Simulation summary

r2SCAN+SOC predicts that holes in yttrium orthoscandate (No. 194) has a maximum S²σ/τ at 900 K of 69 ×10¹⁰ W/(m K² s).
r2SCAN shifted to the HSE06 gap predicts that Na₃Mg₂IrO₆ (No. 12) has an index of refraction n for 589 nm light of 1.02.
HSE06 hybrid DFT predicts that Sr vacancy in Sr3Al3Ge2SbO14 (P321) (remark: further charges may be stable) has a charge-state transition level (+2/0) referenced to the VBM of 0.84 eV and a charge-state transition level (+2/0) under the CBM of 4.62 eV.
r2SCAN+U predicts that MgCoMn₃O₈ (No. 8) has a band gap pressure coefficient of -6.3 meV/GPa, a computed bandgap volume deformation potential αV of 0.85 eV, a computed change in the smallest direct energy gap per unit volumetric strain of -0.50 eV, a logarithmic volume derivative of the magnetic moment of 0.49 and a bulk modulus B of 136 GPa.
r2SCAN+SOC gives holes in molybdenum(IV) telluride (No. 187) (remark: The undoped crystal's own electrons and holes change the coefficient by 10 μV/K or more up to 10¹⁹ per cm³ at 900 K, and the second set's often at heavier doping and lower temperature too. Those values hang on the gap, and on giving electrons and holes the same relaxation time. r2SCAN usually makes a gap too narrow. HSE06 gives these bands a gap of 1.17 eV) a S (900 K, doping 1e+18 cm⁻³) of 59 μV K⁻¹.
r2SCAN meta-GGA gives BaNiIrCu (No. 160) an Ir-site Vzz of 8.85 ×10²¹ V/m², an electric field gradient asymmetry η at the iridium nucleus of 0.00, an Ir NQCC (absolute value) of 175 MHz and a frequency of the uppermost Ir NQR line of 87.3 MHz.
r2SCAN+SOC gives BiFe(AsO₄)₂ (No. 119) a Fe orbital moment for magnetization along [110] of 0.022 Bohr magnetons and a Fe orbital moment for magnetization along [1 1̄ 0] of 0.022 Bohr magnetons.
r2SCAN meta-GGA gives the 193Ir Mössbauer spectrum of Ni₁₄IrGe (No. 38) an iridium quadrupole splitting Δ of -1.19 mm/s, an Ir-site Vzz of -7.72 ×10²¹ V/m² and an electric field gradient asymmetry η at the iridium nucleus of 0.03.
r2SCAN+SOC gives CaEuH₂Cl₂ (No. 99) a magnetic anisotropy energy density of 0.88 MJ/m³, a magnetic anisotropy energy (MAE) of 0.58 meV per magnetic atom, an anisotropy field Ba of 2.9 T, a κ (magnetic hardness) of 1.36 and a BH_max limit of 119 kJ/m³.
r2SCAN meta-GGA predicts that Nb₂PtAu (No. 65) has a Pt-site Vzz of -13.7 ×10²¹ V/m² and an electric field gradient asymmetry η at the platinum nucleus of 0.15.
r2SCAN+SOC gives holes in β-dipotassium ditelluride (remark: The undoped crystal's own electrons and holes change the coefficient by 10 μV/K or more up to 10¹⁹ per cm³ at 900 K, and the second set's often at heavier doping and lower temperature too. Those values hang on the gap, and on giving electrons and holes the same relaxation time. r2SCAN usually makes a gap too narrow. HSE06 gives these bands a gap of 1.19 eV) a S (300 K, doping 1e+21 cm⁻³) of 34 μV K⁻¹.
r2SCAN+SOC gives Ir₂MnGa (No. 123) a magnetic anisotropy energy density of 5.91 MJ/m³ and a magnetic anisotropy energy (MAE) of 2.0 meV per magnetic atom.